Computed values

zinc blende indium phosphide, missing P atom next to a missing In atom, charge -1, spin 1/2, about C3v symmetry, nucleus: In with 4 P at 2.55 to 2.58 Å, 4.06 Å from the atom with the most spin, mean of 3 alike
functional: PBEsol on HSE06 geometries
remark: this charge is never the stable one; the isotropic part lacks core polarization
isotropic part of the ¹¹⁵In hyperfine interaction: 53.6 MHz
¹¹⁵In anisotropic HF coupling A_aniso (A∥ = A_iso + 2A_aniso): 3.34 MHz

the gas-phase protolysis Rh(C2H4)2(acac) + HCOOH → Rh(C2H4)2(HCOO) + Hacac, Hacac: acetylacetone (enol), acac: acetylacetonate
functional: ωB97M-V//ωB97X-D3(BJ)
remark: this method missed its lab check on transition metals' reaction enthalpies
Δ_rH(298 K): 44.6 kJ/mol
Gibbs free energy of reaction at 100 °C and 1 bar: 34.0 kJ/mol
Gibbs free energy of reaction at 200 °C and 1 bar: 31.1 kJ/mol
Gibbs free energy of reaction at 300 °C and 1 bar: 28.3 kJ/mol
Gibbs free energy of reaction at 400 °C and 1 bar: 25.4 kJ/mol

N on O's site in amorphous In-Ga-Zn oxide (In:Ga:Zn = 1:1:4), at an O site originally bonded to Ga at 1.82 Å, Zn at 1.89 Å, Zn at 1.92 Å
functional: HSE06 (relaxed in HSE06)
remark: a learned potential made the glass; not checked against measurements, and a related check on crystals missed; one site in one model
ΔE for filling V_O with ½N2 (q = 0 → -1, E_F = E_CBM, negative if favorable): 0.73 eV
ΔE for filling V_O with ½N2 (q = +2 → -1, E_F = E_CBM, negative if favorable): 0.03 eV

product complex of the gas-phase protolysis Rh(acac)3 + HI → Rh(acac)2I + Hacac, singlet; Hacac: acetylacetone (enol), acac: acetylacetonate
functional: ωB97M-V//ωB97X-D3(BJ)
remark: not checked against measurements
ΔH(298 K) relative to separated reactants: -58.6 kJ/mol